Simulation summary

Within PBEsol, the (11-20) surface of delafossite PdCoO2 (space group R-3m) (7.0 Å film) is found to have a density of states within about 0.2 eV of the Fermi energy of 0.547 states/eV per atom.
Within PBEsol, AlCoNi (space group No. 156) is found to have a mean atomic volume of 11.4 Å3/atom.
The (100) surface of ordered Sn0.5Si0.5O2 (space group No. 113) (9.1 Å film) was studied in GLLB-SC, where its calculated minimum direct band gap equals 4.265 eV.
A sheet of SnSSe (space group C2/m) (2 layers) was studied in HSE06, where its E_vac − E_CBM equals 5.10 eV.
Within HSE06, the (001) surface of rock-salt SnSe (space group Fm-3m) (14.9 Å film) is found to have a calculated band gap of 0.17 eV. Experimentally, bulk SnSe (phase not stated) has a band gap of 0.9 eV (indirect, bulk).
The (11-20) surface of AlInPSb (space group No. 160) (4.2 Å film) was studied in LDA, where its E_vac − E_CBM equals 3.90 eV.
A 2D slab of diarsenic trisulfide (As2S3) was studied in HSE06, where its calculated max. energy gap near EF equals 2.822 eV and its calculated E_gap (HOMO-LUMO) equals 2.822 eV.
A (110) slab of zirconium disilicide (ZrSi2) (about 7 Å thick, with Ti for the outermost Zr) was studied in PBEsol, where its work function equals 3.64 eV.
Within r2SCAN, the (100) surface of SeTe2 (space group No. 5) (10.8 Å film) is found to have an E_vac − E_CBM of 4.10 eV.
The (100) surface of Zr2O2STe (space group P21) (5.8 Å film) was studied in HSE06@PBE, where its E_vac − E_CBM equals 3.47 eV.
The (100) surface of alpha-plumbic oxide (space group No. 60) (7.6 Å film) was studied in r2SCAN, where its γ_surf equals 1.27 J m-2.
The (010) surface of Ni3Sn3Bi (space group Cm) (8.2 Å film) was studied in r²SCAN+rVV10, where its density of states within about 0.2 eV of the Fermi energy equals 0.639 states/eV per atom.
Within SevenNet-l3i5 (machine-learned potential), CIn2O (space group No. 156) is found to have a G_Hill of 37.09 GPa, a modulus of elasticity (Hill average) of 98.38 GPa, a C11 of 172.7 GPa, a C12 of 87.27 GPa, a C13 of 73.74 GPa and a C33 of 92.83 GPa.
zinc-blende CuCl (space group F-43m) was studied in PET-MAD-S 1.6 (machine-learned potential), where its heat of formation equals -0.55 eV/atom. Experimentally, it has a formation enthalpy of -134.7 kJ/mol (zincblende, 298 K).
The (110) surface of ordered Ge0.5Si0.5O2 (space group No. 20) (15.2 Å film) was studied in PBE, where its E_vac − E_CBM equals 4.13 eV.
Within HSE06, Sn3PbSe2S2 (space group P4/mmm) is found to have a calculated band gap of 0.00 eV.